| Compound | Space group | System | Theory | Remark | Energy relative to the R-3m order [meV/atom] |
|---|---|---|---|---|---|
| La2PAs | P4/mmm | - | DFT-PBEsol | - | 5.570 |
| rhombohedral CdSn₃Se₄ | R-3m, #166 | R3m configuration, 12% heteroatomic pairs | DFT-PBEsol | - | -6.567 |
| monoclinic Hf₃ZrC₂ | Pm, #6 | - | OFR2 | doubtful: it includes the strain energy of another functional's geometry | 0.057 |
| tetragonal La₂AsSb | P4/mmm, #123 | - | OFR2 | doubtful: it includes the strain energy of another functional's geometry | 30.75 |
| cubic Ba₂PdS | Fd-3m, #227 | - | DFT (LDA) | doubtful: it includes the strain energy of another functional's geometry | 1.145 |
| orthorhombic La₂SbSe | Imma, #74 | - | AM05 | doubtful: it includes the strain energy of another functional's geometry | 5.584 |
| rhombohedral AgSn₂Sb | R-3m, #166 | P2/m configuration, 50% heteroatomic pairs | RPA@r²SCAN | - | 0.589 |
| tetragonal LiYbTe₂ | P4/mmm, #123 | - | PET-OMat-S (machine-learned potential) | - | 86.56 |
| cubic Y₂BiTe | Fd-3m, #227 | - | TM | doubtful: it includes the strain energy of another functional's geometry | 0.025 |
| CaHfN2 | R-3m | P2/m order | hybrid DFT (HSE06) | doubtful: it includes the strain energy of another functional's geometry | 0.005 |
| tetragonal CaZrN₂ | P4/mmm, #123 | P2/m configuration, 67% heteroatomic pairs | RPA@r²SCAN | - | 276.6 |
| La2InTe | P2/m | - | MACE-MPA-0 (machine-learned potential) | doubtful | 4.383 |
| monoclinic La₄AgZn₂Al | C2/m, #12 | ordered variant in C2/m | BEEF-vdW | doubtful: it includes the strain energy of another functional's geometry | -1.624 |
| tetragonal Na₂BrI | P4/mmm, #123 | P2/m configuration, 67% heteroatomic pairs | hybrid DFT (HSE06) | - | 10.79 |
| tetragonal SnGeSe₂ | P4/mmm, #123 | - | PET-OMAD-S (machine-learned potential) | - | 23.00 |
| Sb2AsTe | P2/m | P2/m order with 67% unlike pairs | PBEsol+SOC | doubtful: it includes the strain energy of another functional's geometry | 61.03 |
| orthorhombic TiAg | Imma, #74 | - | AM05 | doubtful: it includes the strain energy of another functional's geometry | 15.86 |
| rhombohedral Pb₂SnCdTe₄ | R3m, #160 | R3m configuration, 10% heteroatomic pairs | MS-B86bl | doubtful: it includes the strain energy of another functional's geometry | 0.172 |
| tetragonal Y₂SbTe | P4/mmm, #123 | - | MACE-MPA-0 (machine-learned potential) | - | 12.66 |
| ThBi | Imma | - | DFT (LDA) | doubtful: it includes the strain energy of another functional's geometry | -82.76 |
| monoclinic Hf₃ZrS₈ | P2/m, #10 | - | r²SCAN50 | doubtful: it includes the strain energy of another functional's geometry | 0.145 |
| orthorhombic LaTlS₂ | Imma, #74 | - | SCAN | doubtful: it includes the strain energy of another functional's geometry | 115.6 |
| SrScS2 | Imma | C2/m order | hybrid DFT (HSE06) | doubtful: it includes the strain energy of another functional's geometry | 78.66 |
| monoclinic ZrTi₃S₈ | P2/m, #10 | - | DFT (LDA) | doubtful: it includes the strain energy of another functional's geometry | 3.024 |
| orthorhombic Au₂SnSb | Imma, #74 | - | MS-PBEl | doubtful: it includes the strain energy of another functional's geometry | 1.740 |
| tetragonal AgYPo₂ | P4/mmm, #123 | - | PET-MAD-S 1.6 (machine-learned potential) | - | 62.58 |
| orthorhombic copper indium diselenide | Cmmm, #65 | P2/m configuration, 67% heteroatomic pairs | GAM | doubtful: it includes the strain energy of another functional's geometry | -34.33 |
| tetragonal Y₅Ti₃N₈ | I4/mmm, #139 | C2/m configuration, 58% heteroatomic pairs | r²SCAN+SOC | doubtful: it includes the strain energy of another functional's geometry | 71.96 |
| tetragonal LaLuP₂ | P4/mmm, #123 | P2/m configuration, 67% heteroatomic pairs | MACE-MPA-0 (machine-learned potential) | - | 84.75 |
| Cs4AsI | R-3m | P2/m order with 50% unlike pairs | DFT-PBEsol | - | 0.003 |